Simulation summary

Neutral antisite sulfur on the tantalum sublattice (STa) in a sheet of tantalum disulphide (36-atom cell, S-rich growth conditions) was studied in MACE-MPA-0 (machine-learned potential), where its formation enthalpy equals 1.31 eV.
A (10-10) slab of dhcp aluminium (P63/mmc, hexagonal) (film 9.9 angstroms in thickness) was studied in DFT-PBE, where its work function equals 4.10 eV. In the lab, Al (Fm-3m) shows a work function of 4.25 eV (clean surface in vacuum).